Task: estimate the r²SCAN+D4 result for PtTeS (P3m1, trigonal) (orbitals: Pt S Te).
Answer: Te p contribution to the monolayer conduction band minimum 32 %